First-principles data

Q: What does DFT-PBE give for trigonal Ti$_{2}$C (R$\bar{3}$m, No. 166) ((10$\bar{1}$0) plane strained biaxially by -1.5%, remaining dimensions unchanged)?
A: The density of states N(E) averaged over approximately E$_{F}$ ± 0.2 eV is 0.580 states/eV per atom, the mean carrier speed at the Fermi energy is 3.052 10⁵ m/s, the E$_{strained}$ − E$_{unstrained}$ is 6.207 meV per atom and the average in-plane normal stress (+ tensile, − compressive) is -5.348 GPa.